We ran PBEsol on HSE06 geometries on a substitutional nitrogen impurity at the oxygen site adjacent to a vacant aluminum site (N(O)–Va(Al)) in theta-alumina (C2/m) (charge -3, spin 1/2, on the Al site with 4 O at a mean 1.77 Å and the O site with 3 Al at a mean 1.83 Å, about Cs symmetry, nucleus: Al with 4 O at 1.75 to 1.78 Å, 4.25 Å from the atom with the most spin) (remark: the isotropic part lacks core polarization) and found that its ²⁷Al isotropic hyperfine coupling constant is 7.55 MHz and its b(²⁷Al) = (A∥ − A_iso)/2 is 0.83 MHz.